Calculated properties

LiNO₂·H₂O in P2₁/c
functional: r2SCAN+rVV10
layer thickness between outermost nuclei: 5.81 Å
layer spacing in the crystal: 7.01 Å
shortest contact between layers: 1.73 Å

Sr3Al2P4 in C2/c, interstitial P
functional: r2SCAN with HSE06 band edges
zero phonon line (electron capture at charge 0): 1.03 eV
relaxation energy (electron capture at charge 0): 0.42 eV
emission peak if radiative (electron capture at charge 0): 0.60 eV
emission width at 300 K (electron capture at charge 0): 0.38 eV

Rb2NaAl6F21 in C2, Mg on Al's site, site 4c at 0.19 0.72 0.31, in the growth that favours it most
functional: r2SCAN with HSE06 band edges
remark: further charges may be stable; By its imaginary polar vibration the perfect crystal would distort at 0 K, and these numbers are for the undistorted form
formation energy with Fermi level in mid gap: -0.98 eV

V₆ZnAl₅ in Immm, (123) slab, outermost layer V₆ZnAl₅, subsurface V₆ZnAl₅
functional: r2SCAN meta-GGA
surface energy: 1.8 J/m2

2H-CuFeO2 in P63/mmc, (10-10) surface, ending in CuO2 over 2 Fe, from the bulk band edges
functional: HSE06 hybrid DFT
ionization energy: 5.9 eV

Ba₅Pt₂O₉ in P321, substitutional N impurity at the O site, Wyckoff 3f, x = 0.15, y = 0, z = 0.5
functional: HSE06 hybrid DFT
transition level above valence band (0/-1): 1.68 eV
transition level below conduction band (0/-1): 1.99 eV

Sr₃GeO₅ in P4/ncc, self-localized hole
functional: r2SCAN meta-GGA
trapping energy: 0.84 eV
level above valence band: 1.94 eV
distortion energy: 1.10 eV
hopping barrier: 0.22 eV

BaSr2MgSi2O8 in P-3m1, (10-10) surface, ending in half a plane of BaMg over 2 O and SrSiO2, from the bulk band edges
functional: r2SCAN meta-GGA
ionization energy: 4.3 eV

La₄N₃ in R-3m
functional: r2SCAN+rVV10
nearest neighbours (La–N): 2.46 Å

rutile stannic oxide, substitutional Ta impurity at the Sn site complexed with the Sn vacancy
functional: HSE06 hybrid DFT
remark: the host may rearrange around Ta_Sn–v_Sn(0); Ta_Sn–v_Sn can rearrange into a lower defect
metastable transition level above valence band (0/-1): 2.16 eV
metastable transition level below conduction band (0/-1): 0.68 eV

bixbyite In2O3 in Ia-3, Ge on In's site next to Zn on In's site
functional: HSE06 hybrid DFT
net spin moment (charge +1): 1 μB
net spin moment (charge 0): 0 μB

rhombohedral lanthanum aluminum oxide in R-3c, Feᵢ diffusion, q=0
functional: HSE06 hybrid DFT
remark: At the highest saddle the closed shell isn't the lowest electronic state; If the spin changes on the way, to 2 unpaired electrons, the barrier in r2SCAN could be as low as 1.96 eV; If the spin changes on the way, to 2 unpaired electrons, the barrier in HSE06 could be as low as 1.80 eV
migration barrier (in all three dimensions): 2.37 eV

C₁₃H₁₄Cl₂N₂Pb in P2₁/m
functional: r2SCAN+rVV10
exfoliation energy: 17.5 meV/Å²
exfoliation energy: 35 meV/atom
layer step in vacuum level: 0.16 eV

Ba₆PdCu in P-31c, (10-10) slab, outermost layer Ba₄Cu, subsurface Ba₄Pd₂
functional: r2SCAN meta-GGA
tensile surface stress averaged over directions: 0.2 N/m

Zn2TaN3 in Cmc21, Ta on Zn's site
functional: DD-RSH-CAM
transition level above valence band (0/-1): 3.78 eV
transition level below conduction band (0/-1): 0.26 eV

bismuth iodide in P-31m, I vacancy
functional: HSE06 hybrid DFT
remark: further charges may be stable
transition level above valence band (+1/-1): 1.71 eV
transition level below conduction band (+1/-1): 1.17 eV

HfSiO4 in I41/amd, vacancy of Si next to interstitial H
functional: HSE06 hybrid DFT
net spin moment (charge -3): 0 μB

SrCaPd₂Sn₄ in Amm2, (100) slab, outermost layer half a plane of SrPd, subsurface Sn
functional: r2SCAN meta-GGA
tensile surface stress averaged over directions: 1.2 N/m

MoRu₃ in P-6m2, (10-11) slab, outermost layer Ru, subsurface Ru and Mo and, on the other side, outermost layer Ru, subsurface Mo
functional: r2SCAN meta-GGA
mean surface energy: 2.99 J/m²
mean tensile surface stress averaged over directions: 4.1 N/m

germanium, N substitutional complexed with a Sn substitutional
functional: r2SCAN meta-GGA
transition level above valence band (+1/0): 0.11 eV
transition level above valence band (0/-1): 0.31 eV

ZrTeSeS in P2₁/m
functional: r2SCAN+rVV10
energy of formation: -1.2 eV/atom

tetragonal tin monophosphide, (001) slab, outermost layer P, subsurface Sn and, on the other side, outermost layer Sn, subsurface P
functional: r2SCAN meta-GGA
mean surface energy: 0.66 J/m²
mean tensile surface stress averaged over directions: -1.9 N/m

In₂AsP in P-4m2, substitutional O impurity at the As site
functional: HSE06 hybrid DFT
transition level above valence band (+1/0): 0.88 eV
transition level below conduction band (+1/0): 0.00 eV

LaPdAuGe2 in P4/nmm, (001) surface, ending in Pd over 2 Ge
functional: r2SCAN meta-GGA
work function: 4.5 eV

rocksalt thorium monoantimonide, (110) slab, outermost layer half a plane of ThSb, subsurface ThSb
functional: r2SCAN+rVV10
outer atoms move out from slab middle (Th): -0.40 Å
outer atoms move out from slab middle (Sb): 0.16 Å

DyMoO₄Cl in C2/m, antisite Dy on the Mo sublattice, growth conditions giving the lowest defect formation energy
functional: r2SCAN with HSE06 band edges
remark: further charges may be stable
formation energy with Fermi level at valence band top (charge 0): 7.14 eV

Be₂Ge₂As₃P in C2, substitutional Li impurity at the Be site
functional: HSE06 hybrid DFT
transition level above valence band (0/-1): 0.04 eV
transition level below conduction band (0/-1): 1.29 eV

LiRuO2 in Pnnm, (301) surface, ending in LiRuO2 over LiRuO2
functional: r2SCAN meta-GGA
work function: 4.3 eV

K₄ThMo₄O₁₆ in I4₁/a, (101) slab, outermost layer O (out of KO), subsurface K (out of KMo), Mo (out of KMo), 2 O, O, O, K (out of KO) and 2 O, from the bulk band edges
functional: r2SCAN meta-GGA
electron affinity: 2.5 eV

α-germanium monotelluride, substitutional Sb impurity at the Te site, growth conditions giving the lowest defect formation energy
functional: r2SCAN+rVV10 with HSE06 band edges
formation energy with Fermi level in mid gap: 0.43 eV

Fe₇Pt in Im-3m, (211) slab, outermost layer half a plane of Fe, subsurface Fe₃Pt
functional: r2SCAN meta-GGA
moment within spheres of topmost atoms (Fe): 3.02 μB
moment within spheres of topmost atoms (Pt): 0.48 μB

m-zirconium oxide, substitutional Sc impurity at the Zr site complexed with a substitutional Sc impurity at the Zr site
functional: r2SCAN meta-GGA
transition level above valence band (0/-2): 0.49 eV